Calculated properties

formula & space group & system & functional & remark & result \\
\hline
orthorhombic Ca$_{2}$PtZn$_{2}$ & Immm & - & DFT (PBEsol) & - & formation energy from the elements -0.54 eV/atom \\
cubic ScIrCoGe & F$\bar{4}$3m & pressure: 10 GPa & r2SCAN meta-GGA & - & lattice parameter along the a axis 6.032 angstrom; mass density 11.16 g/cm3; mean NN distance 2.612 angstrom; shortest center-to-vertex distance in the Ge coordination polyhedron 2.612 angstrom; largest Ge–ligand distance in the first coordination shell 2.612 angstrom; ΔV/V$_{0}$ -4.959 % \\
tetragonal CaLaIr$_{4}$As$_{4}$ & P4/mmm & ε$_{biax}$ = +1.5% in the (001) plane & DFT (PBEsol) & - & average DOS within approximately ±0.2 eV of the Fermi level 0.544 states/eV per atom; elastic strain energy 5.370 meV per atom; mean biaxial stress (tension positive) 3.066 GPa \\
LiBa2O6Br & Fm-3m & - & DFT (PBEsol) & - & mean atomic volume 12.8 Å³/atom \\
BaIrGeO6 & P312 & +1% biaxial strain in the (0001) plane & HSE06 hybrid DFT & - & largest single-site spin moment (m$_{max}$) 1.581 Bohr magnetons \\
tetragonal PrMnSi & P4/nmm & - & r2SCAN meta-GGA & 4f moments left out & magnetic moment per atom 0.61 μB/atom \\
trigonal Cu$_{4}$In$_{3}$Sn$_{2}$Sb & P3m1 & - & SevenNet-l3i5 (machine-learned potential) & without LO-TO splitting & highest phonon wavenumber at q = 0 (without LO–TO splitting) 165 cm^-1 \\
tetragonal ordered Cd$_{0.25}$Zn$_{0.75}$Te & I$\bar{4}$2m & - & PET-OMAD-S+D3(BJ) (machine-learned potential) & - & mean atomic volume 28.4 Å³/atom \\